According to PBEsol, body-centered cubic V(111) (7.7 Å film) has an average DOS within approximately ±0.2 eV of the Fermi level of 1.492 states/eV per atom.
At the HSE06 level, BaZnIn(010) (#12) (10.0 Å film) shows an average DOS within approximately ±0.2 eV of the Fermi level of 0.548 states/eV per atom.
According to HISS+SOC, InSnSb(11-20) (#156) (6.4 Å film) has an average DOS within approximately ±0.2 eV of the Fermi level of 0.164 states/eV per atom.
According to PBEsol, ScRh4(110) (#87) (4.3 Å film) has an average DOS within approximately ±0.2 eV of the Fermi level of 1.573 states/eV per atom.
According to r2SCAN+rVV10, the (010) surface of La2AgSi (P21/m) (4.4 Å film) has an average DOS within approximately ±0.2 eV of the Fermi level of 0.677 states/eV per atom.
According to LDA, Mn2Te3 (#193) has an average DOS within approximately ±0.2 eV of the Fermi level of 0.940 states/eV per atom, a degree of spin polarisation around E_F of -19.83 % and a largest local magnetic moment (spin contribution) of 2.923 Bohr magnetons.
According to optB88-vdW, a (001) slab of LaRuIn4 (about 15 Å thick (on the ordered crystal's own axes)) (remark: doubtful: the average over energy may be far from the value at the Fermi level itself, and can even change the other way) has an average DOS within approximately ±0.2 eV of the Fermi level of 0.548 states/eV per atom.
According to r2SCAN, LaPtPdIn(10-10) (#186) (8.0 Å film) has an average DOS within approximately ±0.2 eV of the Fermi level of 0.536 states/eV per atom.
According to HSE06, Ta5W4Cu(101) (#123) (12.6 Å film) has an average DOS within approximately ±0.2 eV of the Fermi level of 0.636 states/eV per atom.
According to PBEsol, the (100) surface of HfTi4C5 (I4/m) (10.3 Å film) has an average DOS within approximately ±0.2 eV of the Fermi level of 0.185 states/eV per atom.
According to r2SCAN, a (10-10) slab of Sr2Pt3Zn6 (about 13 Å thick (on the ordered crystal's own axes), with Pd for the outermost Pt) has an average DOS within approximately ±0.2 eV of the Fermi level of 0.411 states/eV per atom.
At the BEEF-vdW level, a (110) slab of Zr4FeAg (about 9 Å thick, with Ti for the outermost Zr) shows an average DOS within approximately ±0.2 eV of the Fermi level of 1.145 states/eV per atom.